crystal & space group & method & Fermi-level density of states [per eV per atom] \\
\hline
Sr2IrZn3Sn4 & P-4m2 & r2SCAN meta-GGA & 0.43 \\
V4CP2 & P-62m & r2SCAN meta-GGA & 0.69 \\
Mn3Pt7 & C2/m & r2SCAN meta-GGA & 0.66 \\
Ca5Pd & Pmma & r2SCAN meta-GGA & 0.79 \\